Calculated properties

Crystal  Symmetry  Case  Functional  Remark  Result
Zr2MnZn  P4/mmm  neutral Zr-on-Zn antisite, 32-atom cell  r2SCAN+SOC  -  density of states within about 0.4 eV of the Fermi level 0.863 states/eV per atom
Ba2Au5Ag5  Pmmm, No. 47  Cs atom occupying a Ba lattice site (next to 12 Ag and 6 Au), 1 out of 4  r2SCAN  -  density of states within about 0.4 eV of the Fermi level 0.347 states/eV per atom
CaMg4Ag2  P42/mnm  -  PBEsol  -  density of states within about 0.4 eV of the Fermi level 0.429 states/eV per atom; shear modulus (Hill average) 23.01 GPa; Young's modulus (Hill average) 59.25 GPa; elastic constant C11 62.81 GPa; elastic constant C12 32.92 GPa; elastic constant C13 38.64 GPa
ThSi2-type YSi2  I41/amd  Ga substituting for Si, 1 in 36  vdW-DF-cx  -  density of states within about 0.4 eV of the Fermi level 0.429 states/eV per atom
Co6HfZr2Si6  I4/mmm, No. 139  Ni atom occupying a Co lattice site (site 2 of 2), with 16.7% nickel  r2SCAN  -  density of states within about 0.4 eV of the Fermi level 0.463 states/eV per atom; spin polarisation near the Fermi level 0.03 %; net spin moment of the cell 1.397 μB; largest spin moment on one atom 0.976 μB
Pt2PdAl  Fmmm, No. 69  Ge atom occupying an Al lattice site, 1 out of 8  PBEsol  -  density of states within about 0.4 eV of the Fermi level 0.531 states/eV per atom
ZrTi4  C2/m  Sc substituting for Ti, 1 in 24  PBEsol  -  density of states within about 0.4 eV of the Fermi level 1.528 states/eV per atom
BaZn3P3  Pm-3n  Cd substituting for Zn, 1 in 12  LDA  -  density of states within about 0.4 eV of the Fermi level 0.189 states/eV per atom
RhPtCu2  P4/mmm, No. 123  Ga atom occupying a Pt lattice site, 1 out of 8  HSEsol  -  density of states within about 0.4 eV of the Fermi level 0.787 states/eV per atom
NiAs-type titanium monosulfide  -  F atom occupying a S lattice site, 1 out of 18  PBEsol  -  density of states within about 0.4 eV of the Fermi level 0.624 states/eV per atom
NiCu2Si  I-4m2, No. 119  neutral Cu antisite on the Ni site, 32-atom supercell  r2SCAN  -  density of states within about 0.4 eV of the Fermi level 0.380 states/eV per atom
Sr3NbTi2O9  P-3m1, No. 164  S atom occupying an O lattice site (next to 2 Ti), 1 out of 27  HSE06  -  density of states within about 0.4 eV of the Fermi level 0.170 states/eV per atom
Ag2In  P-62m  Cd substituting for In (site 1 of 2), 1 in 9  r2SCAN+SOC  doubtful: the k-mesh, or the interpolation on it, may be too coarse  density of states within about 0.4 eV of the Fermi level 0.245 states/eV per atom
AuInSn  P42/mmc, No. 131  Ge atom occupying a Sn lattice site, with 12.5% germanium  HSE06  -  density of states within about 0.4 eV of the Fermi level 0.313 states/eV per atom
Nb5SnGe2  Fmmm, No. 69  -  r2SCAN+D3(BJ)-ATM  -  density of states within about 0.4 eV of the Fermi level 0.415 states/eV per atom
CaPd2Ga3  P6/mmm, No. 191  -  PBEsol  -  density of states within about 0.4 eV of the Fermi level 0.432 states/eV per atom
CrCo3  Pm-3m, No. 221  Nb atom occupying a Cr lattice site, 1 out of 8  LDA  -  density of states within about 0.4 eV of the Fermi level 1.425 states/eV per atom; spin polarisation near the Fermi level 5.39 %; largest spin moment on one atom 0.305 μB
La6GeTe3S2  C2/m, No. 12  P atom occupying a Te lattice site (site 2 of 2), 1 out of 9  r2SCAN+SOC  -  density of states within about 0.4 eV of the Fermi level 0.448 states/eV per atom
Pt5SnP  P4/mmm  Ir substituting for Pt (11-fold site), 1 in 20  MS-PBEl  -  density of states within about 0.4 eV of the Fermi level 0.324 states/eV per atom
SrAu4Zn6  P-6m2, No. 187  Cd atom occupying an Au lattice site (9-fold site), with 25% cadmium  r2SCAN  -  density of states within about 0.4 eV of the Fermi level 0.337 states/eV per atom
CaNi4O8  R-3m  Sn substituting for Ni (site 1 of 2), 1 in 8  vdW-DF-cx  -  density of states within about 0.4 eV of the Fermi level 0.517 states/eV per atom; spin polarisation near the Fermi level 38.35 %; net spin moment of the cell 3.779 μB; largest spin moment on one atom 1.298 μB
Hf2TaAlC3  R3m, No. 160  neutral Hf vacancy (site 2 of 2), 28-atom supercell  r2SCAN+SOC  -  density of states within about 0.4 eV of the Fermi level 0.371 states/eV per atom
Y5InGa2  I4/mcm  -  HSE06  -  density of states within about 0.4 eV of the Fermi level 0.637 states/eV per atom
SrCo2PAs  I4mm  Rh substituting for Co, 1 in 10  PBEsol  -  density of states within about 0.4 eV of the Fermi level 0.709 states/eV per atom; spin polarisation near the Fermi level 13.68 %; net spin moment of the cell 3.098 μB; largest spin moment on one atom 0.406 μB
Mn6BGe2  P-62m, No. 189  -  v2-sregTM  -  density of states within about 0.4 eV of the Fermi level 0.678 states/eV per atom; spin polarisation near the Fermi level 6.14 %; largest spin moment on one atom 3.003 μB
Sn5Ge3Si4  Pm  Ga substituting for Si (next to 2 Ge and 2 Si), 1 in 8  LDA  -  density of states within about 0.4 eV of the Fermi level 0.141 states/eV per atom
1T-niobium diselenide  -  Sb atom occupying a Nb lattice site, 1 out of 9  r2SCAN+D3(BJ)  -  density of states within about 0.4 eV of the Fermi level 0.452 states/eV per atom
MgCoGe  P4/nmm, No. 129  -  HSE06  -  density of states within about 0.4 eV of the Fermi level 0.304 states/eV per atom
TiNbMoGa  P4mm, No. 99  Pb atom occupying a Ga lattice site, 1 out of 8  optB86b-vdW  -  density of states within about 0.4 eV of the Fermi level 0.557 states/eV per atom
Ta2GaC MAX phase  P63/mmc  Cr substituting for Ta, 1 in 16  LDA  -  density of states within about 0.4 eV of the Fermi level 0.401 states/eV per atom
HfZrCS  R3m  neutral Zr-on-Hf antisite, 28-atom cell  r2SCAN+SOC  doubtful  density of states within about 0.4 eV of the Fermi level 0.157 states/eV per atom
Ba3Sr2Sb3  P63/mcm, No. 193  -  PBEsol  -  density of states within about 0.4 eV of the Fermi level 0.466 states/eV per atom